DFT results

Compound	System	Theory	Remark	Result
amorphous SiO2 with 4.1 OH per nm²	reaction O-H* + Ir(MeCp)(chd) → O-Ir(chd)* + MeCpH (Ir(MeCp)(chd) = (1,3-cyclohexadiene)(methylcyclopentadienyl)iridium) at a full inhibitor layer of (dimethylamino)trimethylsilane (bound by SiMe3(NMe2) + H* → SiC3H9* + C2H7N; 2.8 per nm²), less one molecule per cell,, 1.45 nm² cell, gas at 10 Pa	transition-state theory on r2SCAN+rVV10	not checked against measurements; one patch of a glass that a learned potential made; the slab has a lower form; with estimated vibrations	common logarithm of the net per-site reaction rate in s⁻¹ at 150 °C, competition from other reactions ignored -15.5; common logarithm of the net per-site reaction rate in s⁻¹ at 250 °C, competition from other reactions ignored -12.7; common logarithm of the net per-site reaction rate in s⁻¹ at 350 °C, competition from other reactions ignored -10.8
amorphous Al2O3 with 7.2 F per nm²	reaction [C6H6N]H* + Hf(NMe2)4 → [C6H6N]Hf(NMe2)3* + HNMe2 (Hf(NMe2)4 = tetrakis(dimethylamido)hafnium) at a full inhibitor layer of aniline (bound by aniline → aniline*; 0.9 per nm²), 1.11 nm² cell	optB88-vdW//r2SCAN+rVV10	not checked against measurements; one patch of a glass that a learned potential made; the slab has a lower form	ΔE, separated reactants → adsorbed products -1.73 eV; E(separated products) − E(separated reactants) -0.73 eV
pristine W(110)	reaction LaCp3 → C15H14La* + H* (by C-H scission; LaCp3 = tris(cyclopentadienyl)lanthanum) at a full inhibitor layer of aniline (bound by aniline → C6H6N* + ½ H2; 2.7 per nm²), 1.48 nm² supercell	r2SCAN+rVV10	an unconfirmed saddle; the inhibitors move aside, over an unknown barrier	reacting C···H separation at the transition state 1.54 Å; reacting H···W separation at the transition state 1.77 Å; reacting C···W separation at the transition state 2.20 Å
amorphous HfO2 with 6.7 F per nm²	tetrakis(dimethylamido)hafnium adsorbed, 1.19 nm² cell	transition-state theory on ωB97M-V//r2SCAN+rVV10	not checked against measurements; one patch of a glass that a learned potential made; the slab has a lower form	Arrhenius desorption activation energy of the intact molecule at 250 °C 2.87 eV; log10 of the rate constant for non-dissociative desorption in s⁻¹ at 150 °C -11.0; log10 of the rate constant for non-dissociative desorption in s⁻¹ at 250 °C -4.4; log10 of the rate constant for non-dissociative desorption in s⁻¹ at 350 °C 0.0; log10 of the rate constant for non-dissociative desorption in s⁻¹ at 450 °C 3.2
pristine Ru(0001)	reaction HfCl4 → HfCl3* + Cl* at a full inhibitor layer of p-toluidine (bound by toluidine → C7H8N* + ½ H2; 1.9 per nm²), less one molecule per cell,, supercell area 1.57 nm², p_gas = 10 Pa	transition-state theory on optB88-vdW//r2SCAN+rVV10	not checked against measurements; the product can fall back, so it assumes a further step that takes 1 s; with estimated vibrations	common logarithm of the net per-site reaction rate in s⁻¹ at 150 °C, competition from other reactions ignored 3.8; common logarithm of the net per-site reaction rate in s⁻¹ at 250 °C, competition from other reactions ignored 3.3; common logarithm of the net per-site reaction rate in s⁻¹ at 350 °C, competition from other reactions ignored 2.9
silicon (100)-(2×1) surface in which every dimer carries one OH group and one hydrogen atom (OH always on the same side of the row)	reaction O-[C3H9Si]* + Hf(NMe2)4 → O-Hf(NMe2)3* + [C3H9Si]NMe2 (Hf(NMe2)4 = tetrakis(dimethylamido)hafnium) at a full inhibitor layer of (dimethylamino)trimethylsilane (bound by SiMe3(NMe2) + H* → SiC3H9* + C2H7N; 3.4 per nm²), 1.18 nm² supercell	rev-vdW-DF2//r2SCAN+rVV10	not checked against measurements; from a constrained structure, not a true saddle	energy of the transition state with respect to the separated reactants 3.92 eV; activation barrier relative to the adsorbed state 4.43 eV
pristine Co(0001)	reaction Hf(MeCp)2Me2 → Hf(MeCp)Me2* + MeCp* (Hf(MeCp)2Me2 = dimethylbis(methylcyclopentadienyl)hafnium), 1.47 nm² supercell	RPBE//r2SCAN+rVV10	not checked against measurements	ΔE, separated reactants → adsorbed products 0.63 eV
Si(100)-(2×1), with one NH2 and one H on each dimer, and every NH2 on the same side of the row versus amorphous SiO2 with 4.1 OH per nm²	initial uptake of HfCl4 with no inhibitor, P_prec = 10 Pa	transition-state theory on optB88-vdW//r2SCAN+rVV10 (no better than guessing on published processes)	r2SCAN+rVV10 missed its lab check on sticking probabilities; first steps on ideal surfaces, not a film's selectivity; one patch of a glass that a learned potential made; the slab has a lower form; this approach missed its lab check on selectivity; uptake on nitrided Si is rough	decadic logarithm of the uptake rate on nitrided Si divided by that on SiO₂ at 150 °C 0.0; decadic logarithm of the uptake rate on nitrided Si divided by that on SiO₂ at 350 °C -1.4
clean TiN(100) surface	reaction RuCpEt(CO)2 → Ru(C5H5)(CO)2* + Et* (RuCpEt(CO)2 = dicarbonyl(cyclopentadienyl)(ethyl)ruthenium) at a full inhibitor layer of butanethiol (bound by BuSH → C4H9S* + ½ H2; 5.6 per nm²), 1.78 nm² supercell	r2SCAN+rVV10	not checked against measurements; from a constrained structure, not a true saddle; its electronic state is in doubt; the reference layer relaxed to a lower form	activation barrier relative to the adsorbed state 5.55 eV
AlN(0001), with NH2 on three in four of the top Al atoms and NH3 on the rest, carrying the product of N-H* + MoO2(acac)2 → N-MoO(OH)(acac)2*	reaction MoO(OH)(acac)2* + H2 → MoHO(OH)(acac)* + Hacac, 1.00 nm² cell, gas at 10 Pa	transition-state theory on rev-vdW-DF2//r2SCAN+rVV10	not checked against measurements; the polar slab has an unscreened field; the precursor's own reaction is doubtful; with estimated vibrations	activation energy from the local Arrhenius slope for gaseous product desorption at 250 °C 0.69 eV; log10[k_des(product) (s⁻¹)] at 250 °C 10.6
hydroxylated monoclinic ZrO2(-111), with 4.5 bridging OH per nm², carrying the product of Ru(dmbd)(CO)3 → Ru(dmbd)(CO)2* + CO	reaction Ru(dmbd)(CO)2* + H2 → RuH(CO)2(dmbd·H)*, 1.33 nm² cell	optB88-vdW//r2SCAN+rVV10	not checked against measurements	ΔE, separated reactants → adsorbed products 0.50 eV
amorphous WO3 with 4.1 OH per nm² (a model of tungsten's native oxide), carrying the product of O-H* + Mo(MeCp)(CO)2(NO) → O-Mo(CO)2(NO)* + MeCpH	reaction Mo(CO)2(NO)* + H2 → Mo(CO)(NO)(H2)* + CO, 1.46 nm² cell, gas at 10 Pa	transition-state theory on rev-vdW-DF2//r2SCAN+rVV10	not checked against measurements; an approximate top, which may be no true saddle; includes a rearrangement of the surface; one patch of a glass that a learned potential made; the precursor's own reaction is doubtful	common logarithm of the net per-site reaction rate in s⁻¹ at 150 °C, competition from other reactions ignored -10.1; common logarithm of the net per-site reaction rate in s⁻¹ at 250 °C, competition from other reactions ignored -7.2; common logarithm of the net per-site reaction rate in s⁻¹ at 350 °C, competition from other reactions ignored -5.3; common logarithm of the net per-site reaction rate in s⁻¹ at 450 °C, competition from other reactions ignored -4.0